DFT results

Within PBEsol on r2SCAN+rVV10 geometries, a polar o-phase (Pca21) HfO2 (111) film with 3 layers of metal ions and vacuum on both sides (polar axis along c, 4 H2O adsorbed on each surface per 45 Å² cell) (remark: the same calculation in r2SCAN+rVV10 missed its lab check; includes the effect of the field from its faces' net charge) is found to have a reaction energy per H2O taken up by the bare film (negative if exothermic) of -1.179 eV. a polar o-phase (Pca21) ZrO2 (011) film with 8 layers of metal ions and vacuum on both sides (c as polar axis, positive polar surface decorated with Cl⁻ and negative one with H⁺, areal density 1 per 38 Å² each) was studied in LDA on r2SCAN+rVV10 geometries (remark: not checked against measurements; rough, as the bare film leaves this phase), where its adsorption energy ΔE_ads of HCl on the bare slab, normalized per pair of surface charges added (negative if stabilizing) equals -1.403 eV. a polar o-phase (Pca21) Hf0.5Zr0.5O2 (001) film with 4 layers of metal ions and vacuum on both sides (polar c axis, alternating Hf/Zr planes, 1 × (F⁻ added to the positive face, O → F on the negative face) per 26 Å² surface cell) was studied in r2SCAN on r2SCAN+rVV10 geometries (remark: not checked against measurements; rough, as the bare film leaves this phase), where its E(modified film + released H2O) − E(bare film + consumed HF), per pair of charges added to the faces equals -1.529 eV.